clean Si(100)-p(2×2) buckled-dimer surface after addition of 6.8 HBr per nm², recoil ejection of Br from the surface, topmost Br, bonded to 1 surface Si atom, initial velocity along the outward normal, 1.18 nm² supercell, T = 0 K by r2SCAN molecular dynamics (remark: this method missed its lab check on differences between elements' cohesive energies; may be off, as the trajectory didn't conserve energy well; from the kinematics of one elastic head-on hit from behind, so not a sputtering threshold) => min. He ion impact energy for threshold recoil 22.0 eV, min. Ne ion impact energy for threshold recoil 6.22 eV, min. Ar ion impact energy for threshold recoil 4.50 eV, min. Kr ion impact energy for threshold recoil 4.01 eV, min. Xe ion impact energy for threshold recoil 4.26 eV, critical electron-beam energy for recoil ejection 129 keV
AlGaSb$_2$ in P$\bar{4}$m2, #115, vanadium-on-Ga substitution, ordered alloy by DD-RSH-CAM (remark: this method missed its lab check) => most positive thermodynamically stable charge state 0.00 e, minimum stable charge state -1 e
cubic InP in F$\bar{4}$3m, #216, P$_{In}$–C$_{P}$ complex, charge -1, C3v symmetry, local vibrational mode: the highest of 6, mainly a stretch of P-C by r²SCAN => harmonic wavenumber 762 cm⁻¹, ω$_{harm}$ (64-site cell, 1 k-point) 794 cm⁻¹, harmonic vibrational wavenumber after ¹²C → ¹³C isotopic substitution of the defect's C 738 cm⁻¹
pristine (010) facet of Pnma NiSi (smallest lattice constant b), N atom (bonded to 2 C and Hf) of intact adsorbed HfCp(NMe2)3, θ = 0.44 nm⁻² by PBEsol ΔSCF on r2SCAN+rVV10 geometries (remark: its lab check passed, but had no case like this; the thin slab distorts; the surface is metastable, as it has a lower form) => N 1s BE (vs. E$_F$, one-point calibration to experiment) 398.28 eV
fluorinated bixbyite Y2O3(111), with 3.1 F per nm², reaction Y* + 3 F* + SiI4(g) → Y vacancy + YF2I(g) + SiFI3(g) at a top Y atom (originally bonded to 3 O and 3 F), 1.94 nm² cell by HSE06-D3(BJ)//r2SCAN+rVV10 (remark: r2SCAN+rVV10 missed its lab check on which materials etch) => overall reaction energy per atom removed 8.09 eV
amorphous In-Ga oxide (In:Ga = 2:1), In atom (with a share of the trapped electrons; neighbours O at 2.14, 2.20, 2.20 and 2.25 Å; nearest metal In at 3.13 Å; 1.84 Å from the defect) at an O vacancy (charge 0; the missing O was bonded to 4 In; nearest metals In at 1.8 Å, In at 1.9 Å, In at 2.4 Å, In at 2.5 Å and Ga at 3.5 Å) by r²SCAN (remark: a learned potential made the glass) => change in atomic-sphere s occupancy Δn$_s$ (same atom, with the defect minus without) 0.10
4H-SiC:Ti (P63mc, [Ti] = 3.0×10²¹ cm⁻³, 6.25% of C sites), ordered array of neutral impurities on quasi-cubic (k) sites, 4 nearest-neighbor Si, pure host's r2SCAN lattice, local symmetry C$_{1h}$, spin-orbit coupling neglected by LAK on r2SCAN geometries (remark: not checked against measurements; the structure may be peculiar to so small a cell) => calculated mean energy of the second-lowest Ti d level in the gap (above the valence band edge) 2.10 eV, calculated bottom of the second-lowest Ti d level in the gap (above the valence band edge) 1.65 eV, calculated top of the second-lowest Ti d level in the gap (above the valence band edge) 2.74 eV, filling of the second-lowest Ti d level in the gap 100 %, share on Ti of the second-lowest Ti d level in the gap 51 %
inward diffusion of F at the Si-terminated tetragonal WSi2(112) surface, the most weakly bound atom of an adsorbed layer of 4.8 F atoms/nm² (4 per cell), with the others left on the surface, from its most stable site up to 2.15 Å deep to that 2.15 to 4.3 Å deep by r2SCAN+rVV10 on rescaled rev-vdW-DF2 geometries (remark: not checked against measurements; a host atom moved far off its site) => overall activation energy (no ZPE) 3.11 eV
Al$_{0.75}$Sc$_{0.25}$N (wurtzite), Ca content 8.33% and Ti content 8.33% of cation sites, unstressed, one Al$_{28}$Sc$_{12}$Ti$_4$Ca$_4$N$_{48}$ SQS, +P to −P along the lowest unconstrained path located, 48 f.u. switched by r2SCAN+rVV10 (remark: not checked against measurements) => ferroelectric switching barrier 60.3 meV per formula unit
*CH$_3$C → *CH$_2$C + *H on the Si/Ti-terminated Ti$_5$Si$_3$(0001) facet by RPBE//rev-vdW-DF2 (remark: not checked against measurements; the program warned about an electronic state; an adsorbed atom has sunk below the surface) => reaction energy with each species adsorbed separately -0.24 eV
BaTiO$_3$–BaZrO$_3$ perovskite superlattice with (001) orientation, 3:1 layering, zero stress, Pmc21, pc axes labelled a ≤ b by r2SCAN+rVV10 (remark: not checked against measurements) => lattice parameter along the a axis 4.105 Å, lattice constant b 4.105 Å, lattice constant c 3.993 Å, cell volume divided by the number of formula units 67.30 Å³, average inter-octahedral bond angle at the shared anions 171.6 degrees, greatest deviation of any interaxial angle from 90° 0.4 degrees
oxygen vacancy (V_O) in a-In$_2$O$_3$, 180-atom model no. 2 by HISS + transition-state theory with r2SCAN prefactors (remark: a learned potential made the glass; not checked against measurements; corrected for the glass's own relaxation) => E$_a$(D) of the defect (q = +2, 100–400 °C) 1.53 eV, log10 of the pre-exponential factor of the diffusion coefficient in cm²/s, q = +2, from 100 to 400 °C -0.4